Simulation summary

ωB97X-D3(BJ) run on intermediate of the gas-phase ligand exchange VOCl3 + Al(N(CH3)2)3 → VO(N(CH3)2)Cl2 + Al(N(CH3)2)2Cl, singlet, with both the old and the new bonds finished: r_V–Cl (bond cleaved in the reaction) = 2.49 Å, Mayer bond order (MBO) of the V–Cl bond cleaved during the reaction = 0.60, r_Al–N (bond cleaved in the reaction) = 1.98 Å, Mayer bond order (MBO) of the Al–N bond cleaved during the reaction = 0.54, separation of the vanadium and nitrogen atoms between which the reaction forms a bond = 2.00 Å, Mayer bond order of the V–N bond formed in the reaction = 0.75